Calculations on the reaction Ga(CH3)3(g) + NH2* → NH(Ga(CH3)2)* + CH4(g) (exchange with a surface group; the two bonds swap partners) at a surface Ga atom on otherwise clean GaN(101̄0) surface (a neighbouring N bears H, 1.32 nm² cell) with r²SCAN+rVV10 (remark: the saddle covers only a later part of the step) yield a TS distance between the Ga and N atoms that become bonded of 1.96 angstrom, a TS distance between the C and H atoms that become bonded of 1.28 angstrom, a R(Ga-C) in the transition-state geometry, bond broken of 3.86 angstrom, a R(N-H) in the transition-state geometry, bond broken of 1.55 angstrom and a lower bound on the TS imaginary frequency of 898 cm^-1.